Simulation summary

[r2SCAN+rVV10] SnF4(001), top Sn atom (originally bonded to 6 F) carrying 1 tfac (the surface has 1 F fewer; tfac = trifluoroacetylacetonate), 1.65 nm² cell: Bader charge of the Sn atom = 2.80 e, combined Bader charge of the ligands = -0.52 e, distance the Sn atom is displaced outwards = 0.25 Å, shortest Sn–surface bond length = 2.10 Å, number of bonds anchoring the tin atom to the surface that remain = 4